First-principles data

triclinic Hg2SnF6 [P-1, triclinic] by hybrid DFT (HSE06) → calculated direct gap Eg^dir 3.84 eV, calculated energy gap including spin-orbit interaction 3.38 eV, calculated SOC-corrected minimum direct gap 3.83 eV
monoclinic RhTi2Se6 [C2/m, monoclinic] by r2SCAN+rVV10 → average interband ε₂ between 800 and 2500 nm 11
orthorhombic Rb4Al2S5 [Pna2_1, orthorhombic] by r2SCAN+rVV10 → shortest Al–S distance 2.20 Å, shortest Rb–S distance 3.15 Å
tetragonal Hf3Cu5 [P4/mmm, tetragonal] by DFT (r2SCAN) → DOS(EF) 0.37 per eV per atom
orthorhombic Ta3B4 [Immm, orthorhombic] by DFT (r2SCAN) → ρ × λ (worst axis) 13.0 ×10⁻¹⁶ Ω m²
tetragonal RbScSe4 [P4/nbm, tetragonal] by r2SCAN+rVV10 shifted to the HSE06 gap → no(589 nm) 3.53, real part of the refractive index for E ∥ c at 589 nm 2.46
YCo2Al3 [Imma] by DFT (r2SCAN) → E_form -0.44 eV per atom
monoclinic BaCa2Pd2 [C2/m, monoclinic] by DFT (r2SCAN) → free-carrier plasma energy without interband screening 2.96 eV, minimum unscreened ħω_p over polarizations 2.86 eV, lowest plasmon energy 8.66 eV, negative of the ratio of the real to the imaginary part of the permittivity at 633 nm 0.40, solar absorptivity of the opaque material 46 %, visible light transmittance of a 10 nm film 46 %
tetragonal Ti2V2Mn [I4/mmm, tetragonal] by DFT (r2SCAN) (remark: metallic, and in good metals electrons carry most of the heat) → ratio of bulk to shear moduli (K/G) 2.21, longitudinal sound velocity 5.50 km/s, transverse wave speed cT 2.92 km/s, mean sound velocity vm 3.26 km/s, Debye temperature TD 396 K, κ_min 1.1 W m-1 K-1
orthorhombic SrY5Mg6 [Immm, orthorhombic] by DFT (r2SCAN) (remark: metallic, and in good metals electrons carry most of the heat) → ratio of bulk to shear moduli (K/G) 1.71, longitudinal sound velocity 4.65 km/s, transverse wave speed cT 2.66 km/s, mean sound velocity vm 2.96 km/s, Debye temperature TD 287 K, κ_min 0.59 W m-1 K-1
rhombohedral Zn2FeRh3O8 [R-3m, rhombohedral] by r2SCAN+U → shortest Zn–O distance 1.97 Å, shortest Fe–O distance 2.03 Å, shortest Rh–O distance 2.05 Å
tetragonal Li3SbS4 [I-42m, tetragonal] by DFT (r2SCAN) → shortest Sb–S distance 2.35 Å, shortest Li–S distance 2.42 Å
CsMnNpCl6 [Imma] by r2SCAN+U → shortest Mn–Cl distance 2.42 Å, shortest Np–Cl distance 2.75 Å, shortest Cs–Cl distance 3.43 Å
monoclinic La3Si2O8F [C2/c, monoclinic] by DFT (r2SCAN) → hole mass 23° off [101] 1.9 m_e, hole mass along the b-axis 2.4 m_e, hole effective mass along [10−1] 9.9 m_e
orthorhombic Ca7Ga3N2 [Cmmm, orthorhombic] by DFT (r2SCAN) → lightness (L*) 67, CIELAB red-green coordinate a* -2, CIE 1976 b* coordinate -1, C*ab 2
hexagonal BeMoN2 [P6_3mc, hexagonal] by DFT (r2SCAN) → E_form -0.86 eV per atom
monoclinic La4N2S3 [C2/c, monoclinic] by DFT (r2SCAN) → splitting of the top two valence bands 0.00 eV
monoclinic Ni2IrZn [Cm, monoclinic] by DFT (r2SCAN) → calculated bandgap 0.00 eV
monoclinic K3Y2SbTe6 [C2/m, monoclinic] by r2SCAN+rVV10 shifted to the HSE06 gap → refractive index n for 589 nm light polarised normal to (001) 2.89, refractive index nb at 589 nm 3.46, refractive index along the a axis at 589 nm 3.46
SrGe2 [P-3m1] by DFT (r2SCAN) → volume-normalized absorption cross section of a small nanosphere in water (400–700 nm) 9.0 μm²/μm³, volume-normalized absorption cross section of a small nanosphere in water (700–1350 nm) 2.4 μm²/μm³
MoBe22 [Fd-3m] by DFT (r2SCAN) → shear elastic modulus 160 GPa, elastic modulus (E) 344 GPa, Poisson's ratio σ 0.07, mass per unit volume 2.53 g cm⁻³, K 134 GPa, universal elastic anisotropy (AU) 0.01 [experiment: density 2.485 g/cm³ (X-ray density)]
rhombohedral Ca4Th3UN8 [R-3m, rhombohedral] by DFT (r2SCAN) → calculated energy gap including spin-orbit interaction 0.00 eV
ZrFe5Si3 [P4/mmm] by DFT (r2SCAN) → d(log moment)/d(log volume) 0.78, K 166 GPa
triclinic NiV2Te2O10 [P-1, triclinic] by hybrid DFT (HSE06) → calculated direct gap Eg^dir 3.23 eV, calculated energy gap including spin-orbit interaction 3.01 eV